Calculated properties

crystal & system & functional & remark & quadrupole coupling C_Q of ⁷¹Ga [MHz] \\
\hline
a-InGaZnO4 model prepared by cooling at 3 K/ps & Ga atom (bonded to 4 O; 3.92 Å from the defect) at an O vacancy (charge 0; the missing O was bonded to 1 In, 1 Ga and 1 Zn; nearest metals In at 1.7 Å, Zn at 2.0 Å, Ga at 2.1 Å, Zn at 2.8 Å and Ga at 3.1 Å) & HSE06 on r2SCAN geometries & such values missed their lab check; a learned potential made the glass; it may ionize in a larger cell & -18.1 \\